Calculated properties

HSE06 on r2SCAN geometries gives GaAlAs2:Si (P-4m2, [Si] = 6.8×10²⁰ cm⁻³, 3.12% of As sites) (ordered alloy, neutral dopants in a periodic supercell, undoped r2SCAN lattice parameters, without SOC) (remark: not checked against measurements) an energy of the Γ valley above the CBM (undoped) of 0.051 eV, a Gamma-valley energy shift with respect to the CB edge due to doping of 0.021 eV, an energy of the conduction valley at 0.94 of the way from Γ to M relative to the band edge in the undoped host of 0.254 eV and a change on doping of the conduction-band valley energy at 0.94 from Γ to M relative to E_C of -0.013 eV.

CCSD(T)//ωB97X-D3(BJ) predicts that the gas-phase insertion MoO2Cl2 + GeH2 → MoO2(GeH2Cl)Cl (remark: the same calculation in ωB97M-V missed its lab check on transition metals' reaction enthalpies) has an enthalpy of reaction at 298 K of -136.1 kJ mol⁻¹.

HSE06 gives V_C near the interface of Al2O3 on the 4H polytype of SiC, (0001) face (Si-coordinated site (CN = 4) in 4H-SiC, d = 4.0 Å from interface 1, (0001) Si face in contact with Al2O3) (remark: one site in one model; this method missed its lab check) a one third of the trace of the 29Si hyperfine tensor A, atom with the most spin, charge state -1 of -363.5 MHz.

rev-vdW-DF2 predicts that the band of the antisymmetric Hf-O stretch of OH bonded to two Hf (one mode per cell) at the reacting site after the step O-H* + HfI4 → O-HfI3* + HI on hydroxylated (-111) surface of monoclinic HfO2 with 2.3 terminal OH/nm² and 2.3 bridging OH/nm² (1.3 nm² surface cell) (remark: such values missed their lab check in r2SCAN+rVV10; the product may have lower forms; less sure, as it couples to atoms that were held) has a harmonic vibrational frequency of 447 1/cm.

r2SCAN gives a Zn atom (bonded to 4 O; 3.61 Å from the defect) at an O vacancy with one H 3.7 Å away (charge -1; as H on metal; the missing O was bonded to 1 In and 2 Zn; the metals nearest to the vacant site are Zn at 1.7 Å, In at 1.8 Å, Zn at 1.8 Å, Zn at 3.0 Å and In at 3.4 Å) in In-Zn-O in the amorphous phase (In:Zn at. ratio 2:1) (remark: not checked against measurements; a learned potential made the glass; it may ionize in a larger cell; metals trap two of the electrons, and in HSE06 such forms are almost never as stable as charge +1; without the cell's charged background, about 0.2 eV higher per unit of positive charge; with the core hole its sign may differ) a Zn 1s binding energy shift without final-state effects, relative to the Zn average in the defect-free film of -0.13 eV and a ΔE_B(Zn 1s, initial state) with respect to the same site in the defect-free cell of 0.07 eV.

rev-vdW-DF2 gives F adatom on F-precovered (12.1 per nm²), Si-terminated tetragonal WSi2(112) (supercell area of 1.24 nm²) (remark: the surface itself rearranges; the layer has a lower arrangement that the search missed; the search may have missed a lower arrangement of the layer; may include a further rebuilding of the surface) a minimum bond length from adsorbed-species fluorine to surface silicon of 1.60 angstrom.

r2SCAN molecular dynamics predicts that the recoil ejection of AlBr2 from the surface of initially bare Al(111), then modified (added Br: 4.8 per nm²) (kick along the outward normal to the group AlBr2 as a whole, which has 1 Al-Al and 1 Al-Br bonds to the surface and whose Al lies 0.98 Å below the highest atom, 0.83 nm² cell at 0 K, one trajectory after a recoil of 4.764 eV, the departing fragment being the kicked atoms with any ligands that hung on them, less any that have broken away) has a local magnetic moment of the ejected fragment (atomic spheres) at 268.88 fs of 0.00 Bohr magnetons and a local magnetic moment of the ejected fragment (atomic spheres) at 413.02 fs of 0.00 Bohr magnetons.

DD-PBE0 on HSE06 geometries predicts that Os on Mg's site in MgO (space group Fm-3m) (charge +1, spin 1/2, about D4h symmetry) has a spin population summed over all Mg atoms of 0.00 electrons, a spin population summed over all O atoms of 0.20 electrons and a spin population summed over all Os atoms of 0.80 electrons.

LDA gives La-substituted polar orthorhombic ZrO2 with La on 6.25% of cation sites and 1.56% of the O sites vacant to compensate it ((001) film, equibiaxial strain +1%, one SQS realization (Zr30La2O63), lowest unconstrained path found for polarization switching in 32 f.u.) (remark: not checked against measurements) a switching barrier E_b of 23.3 meV per formula unit.

HSE06 on r2SCAN geometries gives a Zn atom (bonded to 5 O at 2.02 to 2.22 Å) in Ga-Zn-O in the amorphous phase (Ga:Zn at. ratio 1:1) (quenched, defect-free, sample ID 5) (remark: such values missed their lab check; a learned potential made the glass) a ⁶⁷Zn NQCC (C_Q) of 11.5 MHz.

HSE06 gives N on O's site in WO3 (space group P21/c) (on the 4e site with 2 W neighbours at a mean 1.97 Å) (remark: the carriers may be the host's own; a charge may not be stable; the host's gap is unsure; not checked against measurements) a (6+/5+) CTL above the VBM of 0.34 eV and a (6+/5+) CTL below the CBM of 2.83 eV.

ωB97X-D3(BJ) predicts that the gas-phase protolysis Ir(Me-amd)(CO)2 + CH3OH → Ir(CH3O)(CO)2 + HMe-amd (HMe-amd: N,N'-dimethylacetamidine, Me-amd: N,N'-dimethylacetamidinate) has a reacting Ir-N bond length in reactant 1 of 2.08 angstrom, an Ir–N Mayer bond order in the first reactant (reacting bond) of 1.02, a q(Ir) (Hirshfeld, reactant 1) of 0.06 e, a bond distance d(H–O) (reactant 2, reacting bond) of 0.96 angstrom and a H-O Mayer BO (reacting bond, reactant 2) of 0.98.

LAK on r2SCAN geometries predicts that an O atom (bonded to 2 Ga and 1 Zn; 3.03 Å from the defect) at interstitial H (charge -1; as a hydroxyl; nearest metals Ga at 2.3 Å, Ga at 2.5 Å, Ga at 2.6 Å, Zn at 2.6 Å and In at 2.6 Å) in amorphous In-Ga-Zn oxide (In:Ga:Zn = 2:1:2) (remark: such values missed their lab check; a learned potential made the glass; metals trap two of the electrons, and in HSE06 such forms are almost never as stable as charge +1; includes a lasting rearrangement of the glass) has a nuclear quadrupole coupling constant C_Q of ¹⁷O of 5.08 MHz.

HSE06 (partly with r2SCAN force constants) + T-matrix and Boltzmann transport gives As(i) in 4H-SiC (space group P6_3mc) (4H host, 1×10²⁰ defects per cm³ in charge state +5, scattering by free electrons and holes omitted) (remark: the same calculation in r2SCAN missed its lab check on dopants that give free carriers; the defect's scattering is probably a little low; from a small supercell, whose images affect the defect strongly) a mean defect-induced phonon scattering rate at 2 THz of 0.61 ns⁻¹, a mean defect-induced phonon scattering rate at 3 THz of 3.3 ns⁻¹, a mean defect-induced phonon scattering rate at 4 THz of 12 ns⁻¹, a mean defect-induced phonon scattering rate at 6 THz of 160 ns⁻¹, a mean defect-induced phonon scattering rate at 8 THz of 240 ns⁻¹ and a mean defect-induced phonon scattering rate at 12 THz of 250 ns⁻¹.

r2SCAN+rVV10//rev-vdW-DF2 predicts that the surface reaction SiCl4(ads) → SiCl3(ads) + Cl(ads) on Co/Si-terminated CoSi(100) with 13.7 Si adatoms per nm² (supercell area of 1.17 nm²) (remark: the same calculation in rev-vdW-DF2 missed its lab check on clean surfaces' barriers; the saddle is mainly another motion than the bond's breaking; the slab's lower magnetic state isn't used) has an activation energy (E_a) relative to the adsorbed reactant state of 0.70 eV and a transition-state energy referenced to the vapour-phase reactant of 0.25 eV.

CCSD(T)//ωB97X-D3(BJ) predicts that the gas-phase dissociative electron attachment e⁻ + Sc(SMe)3 → Sc(SMe)2⁻ (rearranged) + SMe (remark: not checked against measurements) has a thermochemical onset at 0 K of 2.88 eV.

LAK on r2SCAN geometries gives an O atom (bonded to 2 In and 1 Ga; 3.80 Å from the defect) at interstitial H (charge +1; as a hydroxyl; nearest metals Ga at 2.3 Å, Ga at 2.6 Å, In at 2.7 Å, Zn at 3.0 Å and Ga at 3.2 Å) in amorphous In-Ga-Zn-O (In:Ga:Zn = 1:4:1) (remark: such values missed their lab check; a learned potential made the glass) a nuclear quadrupole coupling constant C_Q of ¹⁷O of 5.25 MHz.

PBEsol predicts that Ni3Sn4 (space group C2/m) (remark: not checked against measurements) has an areal ballistic conductance for transport normal to the (111) plane of 0.577 ×10¹⁵ S/m² and an orientation-averaged ballistic conductance per unit area of 0.542 ×10¹⁵ S/m².

ωB97M-V//ωB97X-D3(BJ) gives the gas-phase protolysis WH2Cp2 + CH3C(O)OH → WH2(CH3C(O)O)Cp + CpH an Eckart κ(T) for the highest transition state at T = 100 °C of 1, an Eckart κ(T) for the highest transition state at T = 200 °C of 1, an Eckart κ(T) for the highest transition state at T = 300 °C of 1 and an Eckart κ(T) for the highest transition state at T = 400 °C of 1.

HSE06 on r2SCAN geometries gives an H atom (neighbours Ga at 1.68 Å (which has 4 O), Ga at 1.93 Å (3 O); nearest O at 2.58 and 2.60 Å) at an O vacancy holding one H (charge 0; as H on metal; the missing O was bonded to 3 Ga; nearest metals Ga at 1.7 Å, Ga at 1.9 Å, Ga at 2.2 Å, Ga at 3.0 Å and Zn at 3.4 Å) in melt-quenched amorphous InGaZnO4 (quench rate 3 K/ps) (remark: a learned potential made the glass; this form is never the stable one in HSE06) an atomic s spin population ρ_s in the PAW sphere of 0.040 electrons.

HSE06 on r2SCAN geometries predicts that F-43m AlP containing 7.6×10²⁰ cm⁻³ of Te_P defects (3.12% of P sites) (non-SOC calculation, ordered array of neutral impurities, host at its undoped r2SCAN lattice constants) (remark: this method missed its lab check) has an optical mass m_opt of the unperturbed host bands filled to the same electron concentration of 0.408 m₀ and a bare plasma energy for the same number of electrons in the rigid bands of the undoped host of 1.60 eV.

HSE06-D3(BJ)//r2SCAN+rVV10 predicts that the reaction O-H* + Si2Cl6 → O-Si(SiCl3)Cl2* + HCl (first ligand exchange; SiCl3 = trichlorosilyl) on Ge(100)-(2×1) with each dimer carrying OH on one atom and H on the other, OH always on the same side of the row (1.28 nm² supercell) (remark: r2SCAN+rVV10 missed its lab check on barriers; a barrierless path may exist; a lower path may exist) has an activation barrier from the adsorbed state of 0.33 eV, a relative energy of the transition state (zero = separated reactants) of -0.54 eV, a reverse barrier from the adsorbed products of 0.56 eV and an energetic span of the reaction path, desorption included (largest rise from any state to a later one) of 0.33 eV.

ωB97M-V//ωB97X-D3(BJ) predicts that the gas-phase reaction HfCl4 + Si(OH)3(Si(OH)3) → Hf(Si(OH)3)Cl3 + SiCl(OH)3 (second reactant: a molecular model of an oxygen vacancy, which is an Si-Si bond; surface modeled: silica) (remark: not checked against measurements; the saddle lies below the separated products; another of the model's groups binds in the highest saddle, which may lie too low; a lower saddle may exist) has an enthalpy barrier at 298 K with respect to the free reactants on the singlet potential energy surface of 44.3 kJ mol⁻¹.

TASK on r2SCAN+rVV10 geometries predicts that (001)-oriented polar orthorhombic ZrO2 (space group Pca2_1) between short-circuited (110)-oriented tungsten electrodes (8 cation planes thick, bcc W strained to fit the film, abrupt single-domain model, polarization counted from cubic fluorite, with 1/2 N added for each outermost cation at its top interface, polarized toward the top interface) (remark: not checked against measurements) has an electric field across the film thickness (negative when opposing the polarisation) of -0.5 MV/cm.

r2SCAN on HSE06 geometries predicts that the La(Zr)–F(O) complex in baddeleyite (ZrO2) (charge +1, spin 1/2, on the O site with 3 Zr at a mean 2.09 Å, about C1 symmetry, nucleus: Zr with 7 O at 2.02 to 2.37 Å, 2.12 Å from the atom with the most spin) (remark: a lower, rearranged state exists; the isotropic part is numerically unsure by about 3 MHz; the isotropic part lacks core polarization; in a test radical the isotropic part was over 25% off the all-electron value) has an a_iso(⁹¹Zr) of 11.9 MHz.

r2SCAN predicts that Mn substituting for Ti at the coincidence interface of C54 TiSi2(001) with Ta-terminated WC-type TaN(0001) (one solute atom per 1.38 nm², matched at 7:19 surface cells, rotated by 4.2°, TaN strained by -1.2% and -1.8%, with a the shortest axis and c the longest) (remark: not checked against measurements; an idealized interface, with no sites tried inside the TaN; the host has moments that may be an artifact; the conductor would break within itself first) has a free-surface segregation energy from a substitutional site in bulk TiSi2 (negative if bound), solute on the TiSi2 fracture surface of -1.01 eV.

r2SCAN+rVV10 predicts that a single Zn adatom on Ru(10-10) (remark: this method missed its lab check on metal adatoms; the slab's magnetism may be an artefact) has an adatom binding energy relative to the free atom (negative = bound) of -2.413 eV.

r2SCAN+rVV10 gives the etch step COF2(g) → COF (on 1 N) + F (on 1 Si) (COF2 breaking its C-F bond) on β-Si3N4(10-10) (clean surface) (cell area 1.32 nm²) an E_HOMO − E_vac of the slab before reaction of -5.13 eV, a LUMO level of the slab before the etch step (E_vac = 0) of -3.27 eV and an outward dipole moment of the cell at the TS relative to the unreacted surface of 0.44 e Å.

r2SCAN with half a core hole gives an O atom (neighbours Ga at 1.82 Å (which has 4 O), Zn at 2.05 Å (4 O), Zn at 2.12 Å (5 O), In at 2.18 Å (5 O); 2.57 Å from the defect) at an O vacancy (charge 0; the missing O was bonded to 2 In and 1 Ga; nearest metals In at 1.7 Å, In at 1.8 Å, Ga at 2.4 Å, In at 3.0 Å and Ga at 3.4 Å) in amorphous In-Ga-Zn-O (In:Ga:Zn = 3:2:1) (spectral broadening 1 eV, measured ZnO peak used as the energy calibration standard) (remark: not checked against measurements; a learned potential made the glass) an O K-edge XANES peak height (absolute cross section, peak 1 of 2) of 1.21 Mb and an absolute height of the 2nd of 2 peaks in the oxygen K-edge absorption spectrum of 0.43 Mb.

r2SCAN ΔSCF on r2SCAN+rVV10 geometries predicts that a Zn atom (in C2H5Zn; bonded to C, and to 3 W of the surface) of the adsorbed product of the step ZnEt2 → ZnEt* + Et* on W(110) surface with a 1/2 ML (2×1) oxygen overlayer in threefold sites (0.88 nm⁻² coverage) (remark: its lab check passed, but had no case like this; its calibration, in a metal, may not carry over; the product may have lower forms) has a Zn 2p3/2 core-level binding energy (CLBE, Fermi-level reference, aligned to one measured peak) of 1021.37 eV.

HSE06 on r2SCAN+rVV10 geometries gives 2H-WSe2 (P63/mmc) doped on the Se site to Br/(Br + Se) = 6.25% (2.0×10²¹ cm⁻³) (layered bulk crystal, periodic neutral dopants, pristine r2SCAN+rVV10 cell, no SOC) (remark: this method missed its lab check) a c-axis electron conductivity mass of the pristine host under equivalent rigid-band n-type doping of 0.566 m₀ and an optical effective mass normal to c of the undoped host at the same electron density in the rigid-band approximation of 0.591 m₀.

DD-r2SCAN gives V(Te) in CdTe (overall spin moment 1 μB when the defect charge is +1, 0 μB when it is 0) (remark: one charge is never the lowest (negative U); such values missed their lab check) a vertical optical ionization energy, electron to the conduction band, initial charge state 0 of 1.74 eV and a vertical emission energy for radiative hole capture at charge state 0 of 0.06 eV.